compound  symmetry  case  theory  heat of formation [eV atom⁻¹]
cubic Zr4V2CH  #227  spin-unpolarized  r2SCAN  -0.19